DFT results

otherwise H-terminated Si(110), band of the bend of SiH bonded to Ge and two Si (2 modes per cell) at the reacting site after the step GeH3* → GeH* + H2(g) (at two bonded surface atoms (Ge-GeH3 and Ge-H)), 1.3 nm² supercell by rev-vdW-DF2 (remark: not checked against measurements; the product may have lower forms) -> per-cell infrared absorption intensity for light polarized normal to the surface 0.9 km/mol
hydroxylated (101) face of α-cristobalite SiO2 with 4.9 OH nm⁻² present as single silanols, band of the Si-O stretch of OH bonded to Si (mixed with the bend of OH bonded to Si; motion of the slab's own bonds; 6 modes per cell) at the reacting site before the step O-SiMe3* + Si2Cl6 → O-Si(SiCl3)Cl2* + SiMe3Cl (earlier: SiMe3(NMe2) binds at O-H and loses NMe2 as HNMe2; SiCl3 = trichlorosilyl), 1.6 nm² supercell by DFT (PBEsol) (remark: not checked against measurements; rough, from few k-points) -> total in-plane IR intensity per cell (both components added) 660 km/mol
Ru(0001) surface with a (2×2) overlayer of O in hcp hollows at 0.25 ML coverage, band of the antisymmetric Ru-C stretch of CH bonded to two C and Ru (the lower in wavenumber of 2 such; 3 modes per cell) at the reacting site after the step RuCp2 → C10H9Ru* + H* (RuCp2 dissociates at a C-H bond of a ring), 1.0 nm² supercell by rev-vdW-DF2 (remark: not checked against measurements; the product may have lower forms) -> per-cell infrared absorption intensity for light polarized normal to the surface 3.0 km/mol
bare Cu(111), band of the bend of CH bonded to two C (mixed with the bend of CH bonded to two C and Ru; bend of CH bonded to two C and Cu; one mode per cell) at the reacting site after the step RuCp2 → Ru(C5H5)* + C5H5*, 0.9 nm² cell by r2SCAN+rVV10 (remark: not checked against measurements; the product may have lower forms) -> per-cell infrared absorption intensity for light polarized normal to the surface 0.4 km/mol
β-Si3N4(0001) with 6.0 NH2 and 6.0 NH per nm², band of the antisymmetric Si-N stretch of NH2 bonded to two Si (one mode per cell) at the reacting site after the step N-MoCl4* + NH3 → N-MoCl3(NH2)* + HCl (earlier: MoCl5 binds at N-H and loses Cl as HCl; one surface proton had also moved), 1.5 nm² cell by rev-vdW-DF2 (remark: not checked against measurements; the product may have lower forms; less sure, as it couples to atoms that were held) -> per-cell infrared absorption intensity for light polarized normal to the surface 0.9 km/mol
bare Mo(110), band of the Al-C stretch of CH3 bonded to Al and Mo (mixed with the Mo-C stretch of CH3 bonded to Al and Mo; one mode per cell) at the reacting site after the step AlHMe2 → AlMe2* + H*, 1.1 nm² cell by DFT (PBEsol) (remark: not checked against measurements; the product may have lower forms) -> per-cell infrared absorption intensity for light polarized normal to the surface 3.7 km/mol
amorphous InGaZnO4 surface model (OH coverage = 6.9 nm⁻²), band of the antisymmetric Si-C stretch of CH3 bonded to Si (mixed with the rock of CH3 bonded to Si; 2 modes per cell) at the reacting site after the step O-H* + SiMe3(NMe2) → O-SiMe3* + HNMe2, 1.2 nm² supercell by DFT (PBEsol) (remark: not checked against measurements; one small patch, and a learned potential made the glass; the product may have lower forms) -> per-cell infrared absorption intensity for light polarized normal to the surface 0.5 km/mol
adsorbate-free Ir(111), band of the rock of CH3 bonded to Ir (2 modes per cell) at the reacting site after the step SiMe3* → SiMe2* + Me* (earlier: SiMe3(NMe2) dissociates at its bond to NMe2), 1.0 nm² supercell by rev-vdW-DF2 (remark: not checked against measurements; the product may have lower forms) -> per-cell infrared absorption intensity for light polarized normal to the surface 0.2 km/mol